crystal & symmetry & method & bulk modulus [GPa] \\
\hline
CrRh$_2$Ni$_9$ & P4/mmm, No. 123 & r2SCAN & 206 \\